DFT results

r2SCAN+U gives CuTm2B4O10 (P2_1/c, No. 14) an O 2p electron count per atom (filled states) of 4.9 and a normalized first moment of the occupied O 2p projected density of states about the VBM of -3.47 eV. r²SCAN predicts that RuZnLa2O6 (R-3, No. 148) has an energy above the convex hull of 11 meV atom⁻¹, a crystal binding energy relative to isolated atoms of 5.84 eV per atom and a volumetric mass density of 7.24 g cm⁻³.